Simulation summary

aqueous-phase scission of the silicon–germanium bond in Si(OH)F2-GeH3 (a molecular model for SiGe) by the F⁻ ion (microsolvated by 3 extra waters, 1 mol/L etchant, associative route) was studied in r2SCAN-D4/SMD//B3LYP-D4 (remark: this method missed its lab check; the change with temperature is unreliable; ωB97M-V's barriers for Ge and SiGe are far above those from measured etch rates), where its base-10 logarithm of the per-bond Eyring rate in s⁻¹ at 80 °C and an etchant concentration of 1 mol L⁻¹ equals 5.9.
Within DLPNO-CCSD(T)/CBS//B3LYP-D4 plus ωB97M-V/SMD solvation, the aqueous cleavage of the Si-C bond of SiF3-CH2F (a cluster model of a low-k film, as made or after a plasma) by water (3 further explicit waters, in pure water, associative path) (remark: this method missed its lab check; the change with temperature is unreliable) is found to have a log10 of the Eyring rate constant per bond (s⁻¹) in pure water at 80 °C of -10.0 and a log10 of the Eyring rate constant per bond (s⁻¹) in pure water at 160 °C of -7.3.
Within ωB97M-V/C-PCM//B3LYP-D4, the oxidation of the Si–H bond in the silicon cluster model SiH(SiH3)2–H by aqueous H2O2 (stepwise oxidative pathway, 1 M etchant, 6 added explicit waters) (remark: this method missed its lab check; the change with temperature is unreliable) is found to have a base-10 logarithm of the per-bond Eyring rate in s⁻¹ at 80 °C and an etchant concentration of 1 mol L⁻¹ of -10.9.
Within LC-ωPBE-D3(BJ)/SMD//B3LYP-D4, the aqueous cleavage of the Si-O bond of Si-OH at a bridgehead of the cage Si(OSiH2O)3SiH (a cluster model of SiO2) by acid hydrolysis with H3O⁺ (3 further explicit waters, etchant at 1 mol/L, associative path) (remark: this method missed its lab check; the change with temperature is unreliable; probably too high, as the hydronium must stay beside the bond) is found to have a base-10 logarithm of the per-bond Eyring rate in s⁻¹ at 80 °C and an etchant concentration of 1 mol L⁻¹ of -1.3 and a base-10 logarithm of the per-bond Eyring rate in s⁻¹ at 160 °C and an etchant concentration of 1 mol L⁻¹ of -0.6.
Within LC-ωPBE-D3(BJ)/SMD//B3LYP-D4, Si–Si bond oxidation by H2SO5 in water at a SiH2-Si edge site of the H-capped Si10 cage cluster modeling Si(100) (3 additional explicit water molecules, 1 M preassociated etchant, single-step oxidation) (remark: this method missed its lab check; the change with temperature is unreliable) is found to have a log10 of the per-bond transition state theory rate in s⁻¹ at 80 °C with 1 M preformed etchant complex of -12.5 and a log10 of the per-bond transition state theory rate in s⁻¹ at 130 °C with 1 M preformed etchant complex of -10.5.
the oxidation of the Si–C bond in Si(OH)2F-CH3 (a cluster model of a low-k organosilicate dielectric) by aqueous H2SO5 (3 more explicit waters, c(etchant) = 1 mol/L, etchant preassembled, oxidation in multiple steps) was studied in PBE0-D3(BJ)/SMD//B3LYP-D4 (remark: this method missed its lab check; the change with temperature is unreliable), where its log10 of the per-bond transition state theory rate in s⁻¹ at 80 °C with 1 M preformed etchant complex equals -7.3 and its log10 of the per-bond transition state theory rate in s⁻¹ at 130 °C with 1 M preformed etchant complex equals -6.0.
Within ωB97M-V/C-PCM//B3LYP-D4, the aqueous cleavage of the Ge-Ge bond of GeH2-Ge on an edge of a ten-atom cage cut from germanium and capped with H, as on a (100) face (a cluster model of germanium) by HF (direct reaction in 1 M etchant without forming an adduct, 3 extra explicit solvent waters) (remark: this method missed its lab check; the change with temperature is unreliable; ωB97M-V's barriers for Ge and SiGe are far above those from measured etch rates) is found to have a base-10 logarithm of the per-bond Eyring rate in s⁻¹ at 80 °C and an etchant concentration of 1 mol L⁻¹ of -14.1.
the aqueous cleavage of the Si-Si bond of SiH2-Si on an edge of a ten-atom silicon cage capped with H, as on a (100) face (a cluster model of silicon), by HF2⁻ with NH4⁺ (associative reaction path, 1 M etchant as a preformed complex, 3 added explicit waters) was studied in ωB97M-V/C-PCM//B3LYP-D4 (remark: this method missed its lab check; the change with temperature is unreliable; rough, as its top isn't a saddle; B3LYP-D4 and ωB97M-V disagree, so the saddle may be misplaced), where its log10 of the per-bond transition state theory rate in s⁻¹ at 80 °C with 1 M preformed etchant complex equals -4.2.
Within LC-ωPBE-D3(BJ)/SMD//B3LYP-D4, Al–Sb bond scission in Al(OH)2(H2O)-SbH2, a molecular model of AlSb, via acidic hydrolysis with H3O⁺ in water (1 M etchant, +3 explicit H2O, hydrolytic cleavage) (remark: this method missed its lab check; the change with temperature is unreliable; the metal has fewer neighbors than in many solids, so may react far more easily than its film; the metal may hold too few waters; ωB97M-V's barriers on metals are below measured ones) is found to have a base-10 logarithm of the per-bond Eyring rate in s⁻¹ at 80 °C and an etchant concentration of 1 mol L⁻¹ of 7.2 and a base-10 logarithm of the per-bond Eyring rate in s⁻¹ at 160 °C and an etchant concentration of 1 mol L⁻¹ of 6.3.
the aqueous cleavage of the W-O bond of WO2(OH)-OWO2OH (a cluster model of WO3) by water (3 further explicit waters, in pure water, hydrolysis) was studied in LC-ωPBE-D3(BJ)/SMD//B3LYP-D4 (remark: this method missed its lab check; the change with temperature is unreliable; the metal has fewer neighbors than in many solids, so may react far more easily than its film; the metal may hold too few waters; ωB97M-V's barriers on metals are below measured ones; forms with a further bridge, which can be much lower, were left out), where its log10 of the Eyring rate constant per bond (s⁻¹) in pure water at 80 °C equals 7.2 and its log10 of the Eyring rate constant per bond (s⁻¹) in pure water at 160 °C equals 8.0.
Within PBE0-D3(BJ)/SMD//B3LYP-D4, Si–N bond cleavage by aqueous H2PO4⁻ in the silicon nitride cluster model Si(NH2)F2-NHSiH3 (microsolvated by 3 extra waters, 1 mol/L etchant, associative route) (remark: this method missed its lab check; the change with temperature is unreliable; probably overstates the barrier, as another protonated group would leave first; ωB97M-V's Si-N barriers are far below those from measured etch rates) is found to have a base-10 logarithm of the per-bond Eyring rate in s⁻¹ at 80 °C and an etchant concentration of 1 mol L⁻¹ of 6.2 and a base-10 logarithm of the per-bond Eyring rate in s⁻¹ at 160 °C and an etchant concentration of 1 mol L⁻¹ of 5.9.
Within DLPNO-CCSD(T)/CBS//B3LYP-D4 plus ωB97M-V/SMD solvation, the aqueous cleavage of the Si-F bond of Si(OH)3-F by water (no further explicit waters, etchant at 1 mol/L, associative path) (remark: this method missed its lab check; the change with temperature is unreliable) is found to have a log10 of the Eyring rate constant per bond (s⁻¹) in pure water at 80 °C of -9.0 and a log10 of the Eyring rate constant per bond (s⁻¹) in pure water at 160 °C of -6.0.
Within r2SCAN-D4/SMD//B3LYP-D4, Si–N bond cleavage by aqueous OH⁻ in the silicon nitride cluster model SiF3-NHSiH3 (microsolvated by 6 extra waters, 1 mol/L etchant, associative route) (remark: this method missed its lab check; the change with temperature is unreliable; ωB97M-V's Si-N barriers are far below those from measured etch rates) is found to have a base-10 logarithm of the per-bond Eyring rate in s⁻¹ at 80 °C and an etchant concentration of 1 mol L⁻¹ of 4.8.
Within ωB97M-V/C-PCM//B3LYP-D4, Si–H bond cleavage in the silicon cluster model Si(SiH3)3-H by OH⁻ in aqueous solution (microsolvated by 6 extra waters, 1 mol/L etchant, associative route) (remark: this method missed its lab check; the change with temperature is unreliable) is found to have a base-10 logarithm of the per-bond Eyring rate in s⁻¹ at 80 °C and an etchant concentration of 1 mol L⁻¹ of -0.1.
the aqueous cleavage of the Si-N bond of Si(NH2)3-NHSiH3 (a cluster model of silicon nitride) by HF with H3PO4 (3 further explicit waters, etchant at 1 mol/L, its parts already together, associative path) was studied in LC-ωPBE-D3(BJ)/SMD//B3LYP-D4 (remark: this method missed its lab check; the change with temperature is unreliable; probably overstates the barrier, as another protonated group would leave first; a deeper minimum may come first, from which it would be higher; ωB97M-V's Si-N barriers are far below those from measured etch rates), where its log10 of the per-bond transition state theory rate in s⁻¹ at 80 °C with 1 M preformed etchant complex equals 5.5 and its log10 of the per-bond transition state theory rate in s⁻¹ at 160 °C with 1 M preformed etchant complex equals 6.8.
Within r2SCAN-D4/SMD//B3LYP-D4, the aqueous oxidation of the Si-Sb bond of SiH2(OH)-SbH2 (a cluster model of antimony-doped silicon) by peracetic acid (stepwise oxidative pathway, 1 M etchant, 3 added explicit waters) (remark: this method missed its lab check; the change with temperature is unreliable) is found to have a base-10 logarithm of the per-bond Eyring rate in s⁻¹ at 80 °C and an etchant concentration of 1 mol L⁻¹ of 2.3.
the aqueous cleavage of the Si-N bond of Si(NH2)F2-N(SiH3)2 (a cluster model of silicon nitride) by H2F3⁻ (3 further explicit waters, etchant at 1 mol/L, associative path) was studied in LC-ωPBE-D3(BJ)/SMD//B3LYP-D4 (remark: this method missed its lab check; the change with temperature is unreliable; ωB97M-V's Si-N barriers are far below those from measured etch rates), where its base-10 logarithm of the per-bond Eyring rate in s⁻¹ at 80 °C and an etchant concentration of 1 mol L⁻¹ equals 5.1.
the aqueous cleavage of the Si-Ge bond of SiH(GeH3)(OH)-GeH3 (a cluster model of SiGe) by F⁻ with NH4⁺ (3 further explicit waters, etchant at 1 mol/L, its parts already together, associative path) was studied in PBE0-D3(BJ)/SMD//B3LYP-D4 (remark: this method missed its lab check; the change with temperature is unreliable; ωB97M-V's barriers for Ge and SiGe are far above those from measured etch rates), where its log10 of the per-bond transition state theory rate in s⁻¹ at 80 °C with 1 M preformed etchant complex equals 3.8.
Within LC-ωPBE-D3(BJ)/SMD//B3LYP-D4, the oxidative attack of HO2⁻ on the Si–Si bond of the SiH2(SiH3)–SiH3 cluster model of Si in water (stepwise oxidative pathway, 1 M etchant, 2 added explicit waters) (remark: this method missed its lab check; the change with temperature is unreliable) is found to have a base-10 logarithm of the per-bond Eyring rate in s⁻¹ at 80 °C and an etchant concentration of 1 mol L⁻¹ of -1.4.
Mo-N scission by HCl at an oxidized Mo nitride surface (aqueous, cluster model MoO2(OH)-NHMoO2OH) (reactants plus 3 explicit H2O, preformed etchant complex conc. 1 M, incoming group attaches to the metal first) was studied in LC-ωPBE-D3(BJ)/SMD//B3LYP-D4 (remark: this method missed its lab check; the change with temperature is unreliable; the metal has fewer neighbors than in many solids, so may react far more easily than its film; the metal may hold too few waters; ωB97M-V's barriers on metals are below measured ones; forms with a further bridge, which can be much lower, were left out), where its log10 of the per-bond transition state theory rate in s⁻¹ at 80 °C with 1 M preformed etchant complex equals 8.9.
the aqueous cleavage of the Si-O bond of Si(CH3)(OH)2-OSi(OH)3 (a cluster model of a low-k organosilicate) by HF2⁻ with NH4⁺ (3 further explicit waters, etchant at 1 mol/L, its parts already together, associative path) was studied in ωB97M-V/C-PCM//B3LYP-D4 (remark: this method missed its lab check; the change with temperature is unreliable), where its log10 of the per-bond transition state theory rate in s⁻¹ at 80 °C with 1 M preformed etchant complex equals 1.9.
Within LC-ωPBE-D3(BJ)/SMD//B3LYP-D4, hydrolytic Si–N scission by the acid H3O⁺(aq) in a SiF3-NHSiH3 cluster representing silicon nitride (microsolvated by 2 extra waters, 1 mol/L etchant, associative route) (remark: this method missed its lab check; the change with temperature is unreliable; ωB97M-V's Si-N barriers are far below those from measured etch rates) is found to have a base-10 logarithm of the per-bond Eyring rate in s⁻¹ at 80 °C and an etchant concentration of 1 mol L⁻¹ of 3.2 and a base-10 logarithm of the per-bond Eyring rate in s⁻¹ at 160 °C and an etchant concentration of 1 mol L⁻¹ of 3.6.
Within r2SCAN-D4/SMD//B3LYP-D4, Zr-O bond scission in Zr(OH)3-OSi(OH)3 (Zr silicate cluster model) by H2O2 in water without O-O bond cleavage (3 extra explicit H2O, [etchant] = 1 M, incoming ligand coordinates to the metal first) (remark: this method missed its lab check; the change with temperature is unreliable; the metal has fewer neighbors than in many solids, so may react far more easily than its film; the metal may hold too few waters; ωB97M-V's barriers on metals are below measured ones; forms with a further bridge, which can be much lower, were left out) is found to have a base-10 logarithm of the per-bond Eyring rate in s⁻¹ at 80 °C and an etchant concentration of 1 mol L⁻¹ of 5.5.
Within DLPNO-CCSD(T)/CBS//B3LYP-D4 plus ωB97M-V/SMD solvation, Si–C bond cleavage by aqueous HF2⁻ in the low-k organosilicate cluster model Si(OH)3-CH3 (microsolvated by 4 extra waters, 1 mol/L etchant, associative route) (remark: this method missed its lab check; the change with temperature is unreliable) is found to have a base-10 logarithm of the per-bond Eyring rate in s⁻¹ at 80 °C and an etchant concentration of 1 mol L⁻¹ of -12.3.
the oxidation of the Si-Si bond in the SiF3-Si(SiH3)2GeH3 cluster (a model for SiGe) by the HO2⁻ anion in aqueous medium (stepwise oxidative pathway, 1 M etchant, 3 added explicit waters) was studied in ωB97M-V/C-PCM//B3LYP-D4 (remark: this method missed its lab check; the change with temperature is unreliable), where its base-10 logarithm of the per-bond Eyring rate in s⁻¹ at 80 °C and an etchant concentration of 1 mol L⁻¹ equals 7.3.
the aqueous cleavage of the Si-O bond of Si(OSiH3)2(O⁻)-OSiH3 (a cluster model of SiO2 in an alkali) by H3PO4 (microsolvated by 3 extra waters, 1 mol/L etchant, associative route) was studied in r2SCAN-D4/SMD//B3LYP-D4 (remark: this method missed its lab check; the change with temperature is unreliable), where its base-10 logarithm of the per-bond Eyring rate in s⁻¹ at 80 °C and an etchant concentration of 1 mol L⁻¹ equals 4.2 and its base-10 logarithm of the per-bond Eyring rate in s⁻¹ at 160 °C and an etchant concentration of 1 mol L⁻¹ equals 5.7.
Within PBE0-D3(BJ)/SMD//B3LYP-D4, aqueous Si–Si hydrolysis of the silicon model cluster Si(OH)3–SiF3 (3 additional explicit water molecules, pure water, associative mechanism) (remark: this method missed its lab check; the change with temperature is unreliable) is found to have a log10 of the Eyring rate constant per bond (s⁻¹) in pure water at 80 °C of 3.0 and a log10 of the Eyring rate constant per bond (s⁻¹) in pure water at 160 °C of 3.3.
Si–O scission (cluster: Si(CH3)2(OH)-OSiH3, model for: low-k SiCOH, etchant: aq. HF with H3O⁺) (adduct-free direct pathway, 1 M etchant as a preformed complex, 3 added explicit waters) was studied in ωB97M-V/SMD//B3LYP-D4 (remark: this method missed its lab check; the change with temperature is unreliable), where its log10 of the per-bond transition state theory rate in s⁻¹ at 80 °C with 1 M preformed etchant complex equals -0.5.
Within LC-ωPBE-D3(BJ)/SMD//B3LYP-D4, the aqueous reaction of water with the GeO model cluster Ge(OH)-OGeOH that breaks the Ge–O bond (3 additional explicit water molecules, pure water, associative mechanism) (remark: this method missed its lab check; the change with temperature is unreliable) is found to have a log10 of the Eyring rate constant per bond (s⁻¹) in pure water at 80 °C of 8.1 and a log10 of the Eyring rate constant per bond (s⁻¹) in pure water at 160 °C of 7.5.
the aqueous cleavage of the Sc-O bond of Sc(OH)2(H2O)-OSc(OH)2(H2O) (a cluster model of Sc2O3) by H3PO4 (3 further explicit waters, etchant at 1 mol/L, a path on which the metal first binds the new group) was studied in r2SCAN-D4/SMD//B3LYP-D4 (remark: this method missed its lab check; the change with temperature is unreliable; the metal has fewer neighbors than in many solids, so may react far more easily than its film; the metal may hold too few waters; ωB97M-V's barriers on metals are below measured ones; forms with a further bridge, which can be much lower, were left out), where its base-10 logarithm of the per-bond Eyring rate in s⁻¹ at 80 °C and an etchant concentration of 1 mol L⁻¹ equals 6.4 and its base-10 logarithm of the per-bond Eyring rate in s⁻¹ at 160 °C and an etchant concentration of 1 mol L⁻¹ equals 7.7.
Within LC-ωPBE-D3(BJ)/SMD//B3LYP-D4, the oxidation of the silicon model compound Si(SiH3)3–H at the Si–H bond with AcOOH in water (single-step oxidation in 1 M etchant, 3 extra water molecules treated explicitly) (remark: this method missed its lab check) is found to have a base-10 logarithm of the per-bond Eyring rate in s⁻¹ at 25 °C and an etchant concentration of 1 mol L⁻¹ of -15.8.
Within LC-ωPBE-D3(BJ)/SMD//B3LYP-D4, peroxyacetic acid/HF oxidation of the Ge-Ge bond in GeH(GeH3)(OH)-GeH3, a cluster model of germanium, in water (3 more explicit waters, c(etchant) = 1 mol/L, etchant preassembled, oxidation in multiple steps) (remark: this method missed its lab check; the change with temperature is unreliable; B3LYP-D4 and ωB97M-V disagree, so the saddle may be misplaced; ωB97M-V's barriers for Ge and SiGe are far above those from measured etch rates) is found to have a log10 of the per-bond transition state theory rate in s⁻¹ at 80 °C with 1 M preformed etchant complex of -8.3.